Simulation summary

10-cation-layer α-Ga₂O₃(101̄0) slab (corundum, R3̄c) in vacuum, HF adsorbed on both surfaces at 3 per 67 Å² each, indexed to lattice parameters 5.0, 5.0 and 13.4 Å; r²SCAN+rVV10 (remark: not checked against measurements); surface stress along the 4.99 Å cell edge (tensile positive): 0.36 N/m; in-plane surface stress normal to the 4.99 Å lattice vector (positive = tensile): 1.08 N/m; magnitude of the surface stress f_xy (x along the 4.99 Å cell edge): 0.09 N/m